Calculated properties

Formula  System  Theory  Remark  Surface energy per unit area (mean of both faces) [J/m^2]  Relative energy with the bulk monoclinic (P21/c) phase set to zero [meV per cation]  Bulk energy of the parent phase with respect to monoclinic P21/c bulk [meV per cation]  Magnitude of the vacuum-level step across the film [eV]
free-standing Hf0.5Zr0.5O2 slab (parent phase: non-polar orthorhombic Pbcn, orientation: (001), cation layers: 6)  clean slab, Hf and Zr on alternating planes, indexed to a 5.0 × 5.7 × 5.2 Å bulk cell  r2SCAN+rVV10  not checked against measurements  1.94  699.4  131.8  0.00